DFT results

According to MACE-MPA-0 (machine-learned potential), Ti₄TaV₃Mn₂ (Amm2) has a θD from the mean sound velocity of 316.9 K.
According to DFT (PBEsol), La₂Rh₂Ag (P2/m) (remark: doubtful: it relaxed to a cell whose proportions differ from the given one's by over 8%) has a θD from the mean sound velocity of 176.4 K.
According to DFT (PBEsol), GaBPSb (I2₁2₁2₁) has a θD from the mean sound velocity of 427.9 K.
According to DFT (PBEsol), BaCaMg (I4mm) has a θD from the mean sound velocity of 185.3 K.
At the DFT (PBEsol) level, VPd₃ (Pm3̄m) shows a θD from the mean sound velocity of 413.3 K.
According to rev-vdW-DF2, NbRuGe (P6̄m2) has a θD from the mean sound velocity of 395.1 K.
According to DFT (PBEsol), K₂PbSnCl₆ (R3) has a θD from the mean sound velocity of 137.6 K.
According to DFT (PBEsol), AlB₂P₂As (Imm2) has a θD from the mean sound velocity of 641.5 K.
At the DFT (PBEsol) level, ordered In₀.₈Ga₀.₂As (Imm2) shows a θD from the mean sound velocity of 252.0 K.
According to DFT (r2SCAN), MgSe (magnesium selenide) (Pmmn) has a θD from the mean sound velocity of 229.1 K.
According to PET-MAD-S 1.6 (machine-learned potential), Li₃Tl₂Br₅ (C2/m) has a θD from the mean sound velocity of 146.1 K.
At the DFT (PBEsol) level, InGa₅As₆ (P31m) shows a θD from the mean sound velocity of 310.3 K.
At the DFT (PBEsol) level, Ga₅N₄P (Imm2) shows a θD from the mean sound velocity of 556.5 K.
According to DFT (PBEsol), AgCuCdSiS₄ (I4̄) has a θD from the mean sound velocity of 282.3 K.
At the SevenNet-0 (machine-learned potential) level, Zn₃CdO₂Se₂ (C2) shows a θD from the mean sound velocity of 252.9 K.
At the DFT (PBEsol) level, Ta₂GaC (R3m) shows a θD from the mean sound velocity of 428.2 K.